Be2SeS (P-4m2) / GGA-PBEsol / atomic volume: 15.5 Å3/atom
GeTiO4 (C2), fixed GeSiO4 cell / DFT-LDA / me*: 1.70 m₀
GeF4 (germanium tetrafluoride) (I-43m) / rev-vdW-DF2 / 50th-percentile optical transition energy: 12.48 eV
Ti2W10Al3Cu (Fmm2), ε_biax = +4.5% in the (001) plane / r²SCAN / atomic volume: 16.3 Å3/atom
UNiSb2 (P4/nmm) / PET-OMat-S (machine-learned potential) (remark: not the ground state) / atomic volume: 21.6 Å3/atom
Mo3S4Se2 (Cm), P = 6 GPa / HSE06+D3 / a: 14.83 Å / unit cell dimension b: 3.136 Å / unit-cell parameter c: 6.893 Å / volumetric mass density: 6.361 g cm⁻³ / mean nearest-neighbor separation: 2.390 Å / minimum first-shell distance around Se: 2.480 Å
CrFe5Al2 (I4/mmm) / PET-OMat-S (machine-learned potential) / stiffness matrix element C44: 139.8 GPa / Poisson's ratio (Hill): 0.236 / polycrystalline P-wave velocity: 6.580 km/s / transverse wave speed cT in a polycrystalline solid: 3.869 km/s / Debye temperature ΘD from the average sound velocity: 568.1 K
Y4PSe2Te (P2/m) / MACE-MPA-0 (machine-learned potential) / atomic volume: 25.2 Å3/atom